Simulation summary

Q: What does DFT-PBEsol give for NbMoAs$_4$ (niobium molybdenum arsenide) (Cm)?
A: The DOS within ~0.2 eV of E$_F$ is 0.474 states/eV per atom.

Task: estimate the SevenNet-l3i5 (machine-learned potential) result for TiMoSe$_4$ (titanium molybdenum selenide) (P$\bar{6}$m2) (remark: doubtful: it includes the strain energy of another functional's geometry).
Answer: formation energy from the elements -0.83 eV atom⁻¹